Computed values

Re3As7 (Im-3m, #229) by PBE → energy of formation -0.06 eV/atom; vs observed: formation enthalpy = -95.395 kJ/mol, or -0.09887 eV/atom (single crystal, 298.15 K)
AgRa2O3 (Immm, #71) by r2SCAN → energy of formation -1.90 eV/atom
Ga4Ba3Si2 (P-62m, #189) by r2SCAN → energy of formation -0.58 eV/atom
CoFe2 (P-3m1, #164) by r2SCAN → energy of formation -0.12 eV/atom
BaNiP2 (Cmcm) by r2SCAN → energy of formation -0.91 eV/atom
RhMn2Li3P3 (P4/nmm, #129) by r2SCAN → energy of formation -0.76 eV/atom
RbY2F7 (Cmmm) by r2SCAN → energy of formation -4.19 eV/atom
TaTiLaO6 (Cc, #9) by r2SCAN → energy of formation -3.45 eV/atom